{"formula": "aluminum nitride", "case": "substitutional phosphorus impurity at the aluminum site, charge state +2", "xc": "HSE06", "distance between P and its 4 nearest N neighbours [angstrom]": 1.69, "stretching force constant between phosphorus and each of its 4 nearest nitrogen atoms [eV/Å²]": 14.3}